{"compound": "antiperovskite La3AlN", "method": "DFT (r2SCAN)", "formation energy [eV per atom]": -0.88}